Relaxed structures from a DFT study of Li at the Σ5 (310)[001] symmetric tilt grain boundary in fcc Cu

They can include metastable forms and reference structures, such as a clean host or a free molecule. Learned potentials proposed many of the starting structures, and made any amorphous part.

A slab (Cu159Li), relaxed in r2SCAN with the first 24 atoms held:
160
Lattice="7.1513 5.6536 0 -7.1513 5.6536 0 0 0 35.08" pbc="T T F"
Cu -0.896 1.426 16.55
Cu -4.472 7.081 16.55
Cu -0.896 7.08 16.55
Cu 2.679 7.08 16.55
Cu -2.684 3.153 16.962
Cu 0.891 3.153 16.962
Cu -2.684 8.807 16.962
Cu 0.891 8.807 16.962
Cu 0.891 0.918 18.105
Cu -4.472 4.739 18.09
Cu -0.896 4.739 18.09
Cu 2.679 4.74 18.09
Cu -2.684 6.572 18.105
Cu 0.891 6.572 18.105
Cu 4.467 6.572 18.105
Cu -0.896 10.393 18.09
Cu -2.684 3.146 19.253
Cu 0.891 3.147 19.253
Cu -2.684 8.8 19.253
Cu 0.891 8.8 19.253
Cu -0.896 1.416 19.671
Cu -4.472 7.071 19.671
Cu -0.896 7.07 19.671
Cu 2.679 7.07 19.671
Cu -4.548 4.77 6.495
Cu -0.806 4.769 6.496
Cu 2.658 4.875 6.51
Li -2.675 6.7 6.546
Cu -0.861 10.529 6.51
Cu 0.926 0.869 7.006
Cu 0.872 6.522 7.006
Cu 4.474 6.512 7.004
Cu -0.882 2.531 7.492
Cu 2.622 2.608 7.541
Cu 2.68 8.184 7.492
Cu -0.825 8.262 7.54
Cu -2.677 4.235 7.958
Cu 4.475 4.214 7.997
Cu 0.89 4.248 8.074
Cu 0.907 9.902 8.073
Cu -4.416 5.991 8.582
Cu -0.938 5.991 8.583
Cu 2.688 5.976 8.648
Cu 6.26 5.976 8.648
Cu -2.678 7.675 9.145
Cu 0.891 2.015 9.213
Cu 0.903 7.669 9.213
Cu 4.474 7.681 9.194
Cu -4.452 3.715 9.748
Cu -0.906 3.715 9.748
Cu 2.691 3.716 9.776
Cu -0.898 9.37 9.775
Cu -6.243 5.397 10.32
Cu -2.679 5.396 10.287
Cu 0.885 5.398 10.32
Cu 4.472 5.395 10.319
Cu -0.894 1.439 10.89
Cu -4.455 7.086 10.868
Cu -0.902 7.087 10.869
Cu 2.688 7.092 10.891
Cu -2.679 3.136 11.456
Cu 0.894 3.135 11.456
Cu -2.68 8.784 11.452
Cu 0.898 8.788 11.456
Cu -4.461 4.828 12.017
Cu -0.898 4.828 12.017
Cu 2.683 4.832 12.025
Cu -0.891 10.485 12.026
Cu 0.9 0.866 12.576
Cu -2.68 6.514 12.573
Cu 0.89 6.519 12.576
Cu 4.471 6.519 12.583
Cu -0.892 2.564 13.148
Cu 2.684 2.562 13.14
Cu -0.895 8.215 13.14
Cu 2.682 8.218 13.148
Cu -2.682 4.261 13.722
Cu 0.892 4.263 13.718
Cu 4.469 4.262 13.718
Cu 0.895 9.916 13.718
Cu -4.47 5.955 14.284
Cu -0.897 5.955 14.285
Cu 2.678 5.956 14.287
Cu 6.258 5.956 14.286
Cu 0.894 1.978 14.823
Cu -2.684 7.631 14.823
Cu 0.89 7.632 14.823
Cu 4.468 7.631 14.826
Cu -4.472 3.719 15.406
Cu -0.896 3.719 15.405
Cu 2.679 3.718 15.402
Cu -0.896 9.371 15.401
Cu -6.259 5.38 16.005
Cu -2.684 5.38 16.006
Cu 0.892 5.38 16.005
Cu 4.468 5.379 16.006
Cu -6.26 5.373 20.199
Cu -2.685 5.373 20.2
Cu 0.891 5.373 20.199
Cu 4.466 5.373 20.199
Cu -4.472 3.713 20.801
Cu -0.897 3.713 20.801
Cu 2.679 3.713 20.801
Cu -0.896 9.366 20.801
Cu 0.892 1.97 21.392
Cu -2.683 7.623 21.392
Cu 0.892 7.623 21.393
Cu 4.468 7.623 21.393
Cu -4.47 5.945 21.931
Cu -0.894 5.944 21.931
Cu 2.681 5.944 21.931
Cu 6.257 5.945 21.931
Cu -2.682 4.255 22.487
Cu 0.894 4.255 22.487
Cu 4.469 4.256 22.487
Cu 0.894 9.909 22.487
Cu -0.894 2.56 23.066
Cu 2.682 2.56 23.066
Cu -0.894 8.214 23.066
Cu 2.682 8.214 23.066
Cu 0.893 0.86 23.636
Cu -2.682 6.513 23.636
Cu 0.894 6.513 23.636
Cu 4.469 6.513 23.636
Cu -4.47 4.822 24.195
Cu -0.895 4.822 24.195
Cu 2.681 4.822 24.195
Cu -0.895 10.475 24.195
Cu -2.682 3.127 24.761
Cu 0.893 3.127 24.761
Cu -2.682 8.78 24.761
Cu 0.893 8.78 24.761
Cu -0.894 1.441 25.331
Cu -4.47 7.094 25.331
Cu -0.894 7.094 25.331
Cu 2.682 7.094 25.331
Cu -6.258 5.412 25.891
Cu -2.682 5.412 25.891
Cu 0.894 5.412 25.891
Cu 4.47 5.412 25.891
Cu -4.468 3.712 26.441
Cu -0.892 3.712 26.441
Cu 2.683 3.712 26.441
Cu -0.893 9.366 26.441
Cu 0.896 1.958 27.066
Cu -2.679 7.611 27.066
Cu 0.896 7.611 27.066
Cu 4.472 7.611 27.065
Cu -4.468 5.944 27.605
Cu -0.892 5.944 27.605
Cu 2.683 5.944 27.605
Cu 6.259 5.944 27.605
Cu -2.68 4.256 28.078
Cu 0.896 4.256 28.078
Cu 4.472 4.256 28.078
Cu 0.896 9.909 28.078
Cu -0.892 2.603 28.579
Cu 2.684 2.603 28.579
Cu -0.892 8.257 28.579
Cu 2.684 8.257 28.579
